First-principles data

pristine amorphous HfO2 surface, recoil ejection of O from the surface, kick along the outward normal to the O atom, which has 4 O-Hf bonds to the surface and lies 2.20 Å below the highest atom, 1.19 nm² cell at 0 K by r2SCAN+rVV10 on r2SCAN geometries (remark: not checked against measurements; a learned potential made the glass) → energy to remove a neutral O atom to infinity without relaxation 9.54 eV